crystal & space group & case & theory & net magnetization [μ_B/atom] \\
\hline
S2 Sn1 Te2 V1 & #156 & - & HISS & 0.2 \\
O7 Sc2 V2 & #12 & - & LAK & 0.2 \\
Ca1 Co1 O1 S1 & #36 & [010], [100] shear strain component = +1.5% & PBEsol & 0.0 \\
Cs1 Nd1 S2 & #194 & -1.5% equibiaxial strain in (0001) & r2SCAN & 0.8 \\